According to PBEsol on HSE06 geometries, the vacancy-vacancy pair (Va_{O}–Va_{Ti}) in tetragonal strontium titanium trioxide [I4/mcm, No. 140] (charge -1, spin 1/2, on the O site with 4 Sr and 2 Ti at a mean 2.49 Å, about C1 symmetry, nucleus: Sr with 11 O at 2.51 to 2.84 Å, 2.51 Å from the atom with the most spin) (remark: this charge is never the stable one; some of the distortion may be the host's own) has a ⁸⁷Sr quadrupole coupling e²Qq/h of -36.5 MHz and a Voronoi spin population of the atom of -0.003 electrons.